PW91 gives ordered Hg₀.₅Zn₀.₅S [P3m1, trigonal] ([0001] axis strained uniaxially by +0.8%) a strain energy per atom of 0.363 meV/atom and a uniaxial tensile stress (negative in compression) of 0.612 GPa.
DFT (LDA) predicts that Ag₂CuSn [Pmm2, orthorhombic] (-1% (001) biaxial strain) has a strain energy per atom of 1.726 meV/atom and a mean biaxial stress (tension positive) of -1.580 GPa.
MACE-MPA-0 (machine-learned potential) predicts that an ultrathin sheet of ordered Zr₀.₅Ti₀.₅Te₂ (in-plane strain: +1.5%, biaxial) has a strain energy per atom of 3.156 meV/atom and a mean normal membrane stress (tension positive) of 0.742 N/m.
MACE-MPA-0 (machine-learned potential) gives CuZr [Cm, monoclinic] (+0.75% (001) biaxial strain) a strain energy per atom of 0.643 meV/atom and a mean biaxial stress (tension positive) of 0.763 GPa.